Calculated properties

[r²SCAN] quasi-skutterudite Ca3Co4Sn13: number of electrons in occupied 3d states per Co atom = 8.1, centre of gravity of the occupied Co 3d states with respect to the Fermi energy = -1.53 eV, number of electrons in occupied 5s states per Sn atom = 1.6, centre of gravity of the occupied Sn 5s states with respect to the Fermi energy = -7.15 eV, number of electrons in occupied 5p states per Sn atom = 2.7, centre of gravity of the occupied Sn 5p states with respect to the Fermi energy = -3.20 eV
[r²SCAN] tetragonal CaY3Zn2 in P4/mmm: total magnetic moment per atom = 0.19 Bohr magnetons per atom